Compound	Space group	Theory	E_mix (ref. Hf3Pt2Se10 and Zr3Pt2Se10, both C2/m) [meV per atom]
hafnium zirconium platinum selenide (Hf2ZrPt2Se10)	Cm, no. 8	HSE06+D3	0.270